Calculated properties

Q: What does r2SCAN give for PdPt₇ in #225?
A: The formation enthalpy is -0.02 eV atom⁻¹.